First-principles data

HfZrO4 (P21/c) by r2SCAN meta-GGA => shortest interatomic distance involving Zr 2.099 angstrom